Calculations on the recoil ejection of Si(NH2) from the surface of Si(100)-(2×1), with one NH2 and one H on each dimer, and every NH2 on the same side of the row (kick along the outward normal to the group Si(NH2) as a whole, which has 3 Si-Si bonds to the surface and whose Si lies 2.25 Å below the highest atom, 1.18 nm² cell at 0 K) with r2SCAN (remark: this method missed its lab check on differences between elements' cohesive energies) yield an E_removal (neutral Si(NH2) to infinite separation, unrelaxed) of 6.19 eV. Calculations on a Cl atom (in Cl2MoO; bonded to Mo; accepting an H bond from O) of the adsorbed product of the step O-MoOCl3* + H → O-MoOCl2* + HCl (earlier: MoOCl4 binds at O-H and loses Cl as HCl) on α-cristobalite SiO2 (101) with silanol number αOH = 4.9 nm⁻² (single silanols) (adsorbed at a surface density of 0.61 × 10¹⁴ per cm²) with PBEsol ΔSCF on r2SCAN+rVV10 geometries (remark: not checked against measurements; the product may have lower forms) yield a Cl 2p3/2 core-level shift (CLS) from the line of Cl bound to Mo in gas-phase MoOCl4 of -1.13 eV. Calculations on an O atom (neighbours Zn at 1.91 Å (which has 4 O), Zn at 1.98 Å (4 O), In at 2.10 Å (4 O); 1.74 Å from the defect) at an O vacancy (charge +2; the missing O was bonded to 2 In and 2 Zn; nearest metals In at 2.2 Å, Zn at 2.2 Å, Zn at 2.2 Å, In at 2.3 Å and Zn at 3.6 Å) in amorphous indium gallium zinc oxide with an atomic ratio of In:Ga:Zn = 5:1:6 with r2SCAN ΔSCF (remark: not checked against measurements; a learned potential made the glass; includes a lasting rearrangement of the glass; without the cell's charged background, about 0.2 eV higher per unit of positive charge) yield an EB(O 1s) − ⟨EB(O 1s, defect-free film)⟩ of 0.08 eV. Calculations on the gas-phase reaction SiI3CH3 → CH3 + SiI3 with r2SCAN+rVV10//PBE0-D3(BJ) (remark: not checked against measurements) yield a reaction enthalpy at 298 K of 322.3 kJ mol⁻¹.